Calculations on LaMn$_2$SiN in #63 with r²SCAN yield an E$_{form}$ of -0.92 eV/atom.
With r²SCAN, we obtain for KCd2Zn2As3 in R-3m an E$_{form}$ of -0.37 eV/atom.
Calculations on TaW7 in I4/mmm with rev-vdW-DF2 (remark: doubtful: it includes the strain energy of another functional's geometry) yield an E$_{form}$ of -0.05 eV/atom.
Calculations on C4H10Se in P1 with optB88-vdW (remark: doubtful: it includes the strain energy of another functional's geometry) yield an E$_{form}$ of -0.13 eV/atom.
Calculations on Co$_6$Ni$_2$AgAl$_6$ in #69 with N12 (remark: doubtful: it includes the strain energy of another functional's geometry) yield an E$_{form}$ of -0.36 eV/atom.
Calculations on Au$_6$ZnGa in #187 with SCAN (remark: doubtful: it includes the strain energy of another functional's geometry) yield an E$_{form}$ of -0.09 eV/atom.
Calculations on Ga$_2$B$_2$N$_3$Sb in #156 with HSE06 (remark: doubtful: it includes the strain energy of another functional's geometry) yield an E$_{form}$ of 0.04 eV/atom.
Calculations on SrV$_3$O$_8$ in #11 with r²SCAN yield an E$_{form}$ of -2.79 eV/atom.
Calculations on Ta$_2$Ni$_3$ in #129 with r²SCAN yield an E$_{form}$ of -0.28 eV/atom.
Calculations on BaAgCuBi2 in P4/nmm with PBEsol yield an E$_{form}$ of -0.40 eV/atom.
With PBEsol, we obtain for BaScIrO$_6$ in #149 an E$_{form}$ of -1.96 eV/atom.
Calculations on Ta$_2$Nb$_2$MoP$_5$ in #187 (P$\bar{6}$m2 ordered phase, 20% dissimilar pairs) with PET-OMAD-S (machine-learned potential) yield an E$_{form}$ of -0.99 eV/atom.
With r²SCAN, we obtain for ZrSnPt3Se10 in P3m1 (remark: doubtful: it includes the strain energy of another functional's geometry) an E$_{form}$ of -0.67 eV/atom.
Calculations on Ti$_6$In$_2$O in #164 (C2/m before relaxation) with MS0 (remark: doubtful: it includes the strain energy of another functional's geometry) yield an E$_{form}$ of -0.83 eV/atom.
With PBEsol, we obtain for La$_2$FeRhO$_6$ in #148 an E$_{form}$ of -2.37 eV/atom.
With RPA@r²SCAN, we obtain for NiTaNb$_2$W$_4$ in #12 an E$_{form}$ of 0.08 eV/atom.